DFT results

r²SCAN predicts that amorphous NbN (without spin, neighbours within 0.45 Å of the summed covalent radii) (remark: a learned potential made the glass) has a mean N-Nb distance of 2.19 Å and a mean Nb-Nb distance of 3.15 Å.